Calculated properties

An As<sub>O</sub> center in baddeleyite-type HfO<sub>2</sub> (on the O site with 3 Hf neighbours at a mean 2.08 Å, net spin 0 μB at charge +1 and 1 μB at charge 0) was studied in DFT-HSE06 (remark: it has rearranged away from the named sites; one charge is never the lowest (negative U); such values missed their lab check), where its Franck–Condon relaxation energy in charge state +1 after a vertical transition from charge state 0 equals 1.70 eV, its Huang–Rhys factor in charge state +1, starting from the geometry of charge state 0 equals 49, its effective vibrational quantum ħΩ at charge +1 along the generalized coordinate Q between charge states +1 and 0 equals 31 meV, its Franck–Condon relaxation energy in charge state 0 after a vertical transition from charge state +1 equals 1.75 eV, its Huang–Rhys factor in charge state 0, starting from the geometry of charge state +1 equals 73 and its effective vibrational quantum ħΩ at charge 0 along the generalized coordinate Q between charge states +1 and 0 equals 21 meV. An Ir<sub>i</sub> center in alpha-quartz SiO<sub>2</sub> (net spin 0 μB at charge -1 and 1 μB at charge -2, in a metastable form at charge -2) was studied in DFT-HSE06 (remark: from an extrapolated curve; such values missed their lab check), where its Franck–Condon relaxation energy in charge state -2 after a vertical transition from charge state -1 equals 2.73 eV. A Cd<sub>Si</sub> center in 4H-SiC (P6<sub>3</sub>mc, No. 186) (on the hexagonal site of Si, net spin 2 μB at charge 0 and 1 μB at charge -1) was studied in HISS (remark: such values missed their lab check), where its Franck–Condon relaxation energy in charge state 0 after a vertical transition from charge state -1 equals 0.33 eV, its Huang–Rhys factor in charge state 0, starting from the geometry of charge state -1 equals 6.7, its effective vibrational quantum ħΩ at charge 0 along the generalized coordinate Q between charge states 0 and -1 equals 41 meV, its Franck–Condon relaxation energy in charge state -1 after a vertical transition from charge state 0 equals 0.41 eV, its Huang–Rhys factor in charge state -1, starting from the geometry of charge state 0 equals 6.8 and its effective vibrational quantum ħΩ at charge -1 along the generalized coordinate Q between charge states 0 and -1 equals 53 meV. Within DFT-r2SCAN, Rh on Si's site in beta-Si3N4 (P63/m) (net spin 1 μB at charge 0 and 2 μB at charge -1) (remark: such values missed their lab check) is found to have a Franck–Condon relaxation energy in charge state 0 after a vertical transition from charge state -1 of 0.65 eV, a Huang–Rhys factor in charge state 0, starting from the geometry of charge state -1 of 12, an effective vibrational quantum ħΩ at charge 0 along the generalized coordinate Q between charge states 0 and -1 of 41 meV, a Franck–Condon relaxation energy in charge state -1 after a vertical transition from charge state 0 of 0.67 eV, a Huang–Rhys factor in charge state -1, starting from the geometry of charge state 0 of 13 and an effective vibrational quantum ħΩ at charge -1 along the generalized coordinate Q between charge states 0 and -1 of 42 meV. Within DFT-HSE06, a nearest-neighbor Bi<sub>Si</sub>–Zn<sub>Si</sub> pair in diamond cubic Si (Fd-3m, No. 227) (net spin 1 μB at charge 0 and 0 μB at charge -1) (remark: such values missed their lab check) is found to have a Franck–Condon relaxation energy in charge state 0 after a vertical transition from charge state -1 of 0.08 eV, a Huang–Rhys factor in charge state 0, starting from the geometry of charge state -1 of 3.7, an effective vibrational quantum ħΩ at charge 0 along the generalized coordinate Q between charge states 0 and -1 of 22 meV, a Franck–Condon relaxation energy in charge state -1 after a vertical transition from charge state 0 of 0.13 eV, a Huang–Rhys factor in charge state -1, starting from the geometry of charge state 0 of 5.1 and an effective vibrational quantum ħΩ at charge -1 along the generalized coordinate Q between charge states 0 and -1 of 26 meV. Within DFT-r2SCAN, a nearest-neighbor Sn<sub>In</sub>–V<sub>O</sub> pair in InGaZnO<sub>4</sub> (P2/m, No. 10) (with its cations ordered, on the In site with 6 O neighbours at a mean 2.19 Å and the O site with 1 Ga + 3 In neighbours at a mean 2.15 Å, net spin 0 μB at charge +3 and 1 μB at charge +2, in a metastable form at charge +2) (remark: one charge is never the lowest (negative U); the pair isn't bound at some charges; such values missed their lab check) is found to have a Franck–Condon relaxation energy in charge state +3 after a vertical transition from charge state +2 of 0.91 eV. A nearest-neighbor As<sub>N</sub>–V<sub>Ga</sub> pair in wurtzite GaN (net spin 1 μB at charge -2 and 0 μB at charge -3) was studied in DFT-r2SCAN (remark: one charge would lose its carrier to a band; such values missed their lab check), where its Franck–Condon relaxation energy in charge state -2 after a vertical transition from charge state -3 equals 0.42 eV, its Huang–Rhys factor in charge state -2, starting from the geometry of charge state -3 equals 11, its effective vibrational quantum ħΩ at charge -2 along the generalized coordinate Q between charge states -2 and -3 equals 31 meV, its Franck–Condon relaxation energy in charge state -3 after a vertical transition from charge state -2 equals 0.43 eV, its Huang–Rhys factor in charge state -3, starting from the geometry of charge state -2 equals 11 and its effective vibrational quantum ħΩ at charge -3 along the generalized coordinate Q between charge states -2 and -3 equals 30 meV.